{"formula": "Pt₂CuZn", "sg": "No. 47", "xc": "hybrid DFT (HSE06)", "density of states within about 0.2 eV of the Fermi level [states/eV per atom]": 0.238, "mean Fermi velocity [10⁵ m/s]": 11.01}
{"formula": "ordered Hf₀.₇₅Zr₀.₂₅N", "sg": "No. 221", "xc": "LAK", "density of states within about 0.2 eV of the Fermi level [states/eV per atom]": 0.309}
{"formula": "Ba₂Pt", "sg": "No. 166", "xc": "vdW-DF3-opt1", "density of states within about 0.2 eV of the Fermi level [states/eV per atom]": 0.510, "mean Fermi velocity [10⁵ m/s]": 4.170}
{"formula": "Cs₂NaNbOF₅", "sg": "No. 107", "case": "under uniaxial strain of +1% in the [110] direction", "xc": "DFT (r2SCAN)", "density of states within about 0.2 eV of the Fermi level [states/eV per atom]": 0.547, "energy relative to the unstrained cell [meV/atom]": 0.136, "uniaxial stress, positive in tension [GPa]": 0.429}
{"formula": "Ca2MgAuN", "sg": "P4/mmm", "case": "on the lattice of Ca2MgZnN", "xc": "r2SCAN+SOC", "density of states within about 0.2 eV of the Fermi level [states/eV per atom]": 0.391}
{"formula": "ZrRhAl₅", "sg": "No. 123", "xc": "DFT (PBEsol)", "density of states within about 0.2 eV of the Fermi level [states/eV per atom]": 0.329}
{"formula": "ordered Hf₀.₅Ti₂.₅Sn₂", "sg": "No. 83", "xc": "DFT-LDA", "density of states within about 0.2 eV of the Fermi level [states/eV per atom]": 0.964}
{"formula": "CoNi₃Cu₄", "sg": "No. 99", "xc": "DFT (PBEsol)", "density of states within about 0.2 eV of the Fermi level [states/eV per atom]": 0.889, "spin polarisation near the Fermi level [%]": -61.04, "largest spin moment on one atom [μB]": 1.631}
{"formula": "MoIr8", "sg": "I4/mmm", "xc": "DFT (r2SCAN)", "density of states within about 0.2 eV of the Fermi level [states/eV per atom]": 0.732}
{"formula": "AgPd₂Zn", "sg": "No. 225", "case": "initially in the Fm-3m phase", "xc": "optB88-vdW", "density of states within about 0.2 eV of the Fermi level [states/eV per atom]": 0.214, "mean Fermi velocity [10⁵ m/s]": 8.754}
{"formula": "BaLaRu2O6", "sg": "P4/mmm", "case": "on the lattice of BaLaFe2O6", "xc": "DFT (r2SCAN)", "remark": "doubtful: the cells may be in different spin or electronic states, so their differences needn't come from the stated change", "density of states within about 0.2 eV of the Fermi level [states/eV per atom]": 0.776}
{"formula": "MgSn2As2", "sg": "R-3m", "xc": "AM05", "density of states within about 0.2 eV of the Fermi level [states/eV per atom]": 0.255, "shear modulus (Hill average) [GPa]": 29.83, "Young's modulus (Hill average) [GPa]": 75.18, "elastic constant C11 [GPa]": 100.2, "elastic constant C12 [GPa]": 35.24, "elastic constant C13 [GPa]": 33.63}
{"formula": "SrCaPd₂Al₄Si₂", "sg": "No. 5", "case": "biaxially strained by +2.4% in the (100) plane", "xc": "DFT (PBEsol)", "density of states within about 0.2 eV of the Fermi level [states/eV per atom]": 0.286, "mean in-plane stress, positive in tension [GPa]": 3.410}
{"formula": "Pb3Bi4", "sg": "P-43m", "case": "at 2 GPa", "xc": "DFT (PBEsol)", "density of states within about 0.2 eV of the Fermi level [states/eV per atom]": 0.485}
{"formula": "Sr₂AuGa", "sg": "No. 160", "xc": "DFT (r2SCAN)", "density of states within about 0.2 eV of the Fermi level [states/eV per atom]": 0.707, "mean Fermi velocity [10⁵ m/s]": 3.834}
{"formula": "HfTe", "sg": "No. 129", "xc": "GW (G0W0@PBEsol)", "density of states within about 0.2 eV of the Fermi level [states/eV per atom]": 0.640, "mean Fermi velocity [10⁵ m/s]": 3.565}